formula & case & method & remark & Al 2p3/2 BE shift from the substrate signal [eV] & Al 2p3/2 XPS shift due to initial-state effects, measured from the substrate's own peak [eV] & Al 2p3/2 final-state shift vs. the substrate line [eV] \\
\hline
hydroxylated α-Al2O3(0001) (15.3 bridging OH/nm²) & Al atom (in AlBr2; bonded to 2 Br, and to 3 O of the surface) of the adsorbed product of the step O-H* + AlBr3 → O-AlBr2* + HBr, surface concentration Γ = 0.73 nm⁻² & r2SCAN ΔSCF on r2SCAN+rVV10 geometries & its lab check passed, but had no case like this; the product may have lower forms & 1.12 & 1.14 & -0.02 \\